Computed values

crystal & symmetry & case & method & remark & result & experiment \\
\hline
SiH & P$\bar{3}$m1 & - & rev-vdW-DF2 & doubtful & orientationally averaged effective hole mass (harmonic average) 0.282 m_0 & - \\
ZrO$_{2}$ & P4$_{2}$/nmc & - & rSCAN & doubtful: it includes the strain energy of another functional's geometry & heat of formation -3.79 eV atom⁻¹ & ZrO2 (baddeleyite, P21/c): formation enthalpy = -1097.5 kJ/mol (298.15 K) \\
CoPt3Ni2Cu6 & Pmm2 & - & PET-OMat-S (machine-learned potential) & without LO-TO splitting & highest optical phonon frequency at Γ 255 cm-1 & - \\
SnS$_{2}$ & Fd$\bar{3}$m & (001) in-plane biaxial strain of +2.25% & PBE & - & theoretical density 4.046 g/cm³; average nearest-neighbor distance ⟨d$_{NN}$⟩ 2.583 Å; shortest Sn nearest-neighbour distance 2.583 Å; maximum distance from Sn to its first-shell neighbors 2.627 Å; strain component in the direction normal to (001) -2.055 % & unstrained SnS2 (berndtite, P-3m1): density = 4.5 g/cm³ (synthetic) \\
BaCaZr$_{2}$O$_{6}$ & Pmm2 & - & HSE06@PBE & - & calculated E$_{g}$ (direct) 5.542 eV & - \\
In$_{3}$GaSe$_{3}$S & P3m1 & (0001) in-plane biaxial strain of -0.8% & HSE06@PBE & - & calculated band gap 1.22 eV & - \\
L12 Ag$_{3}$In & - & +1% uniaxial strain parallel to [001] & PBE & doubtful: the k-mesh, or the interpolation on it, may be too coarse & E(ε) − E(0) -0.475 meV atom⁻¹; tension-positive uniaxial stress -0.497 GPa & - \\
Hf2ZrTi2N5 & Cm & -2.4% biaxial strain in the (010) plane & PBE & - & lattice constant a 9.706 Å; b-axis lattice constant 4.505 Å; lattice constant c 6.870 Å; theoretical density 9.585 g/cm³; average nearest-neighbor distance ⟨d$_{NN}$⟩ 2.135 Å; shortest N nearest-neighbour distance 2.107 Å & - \\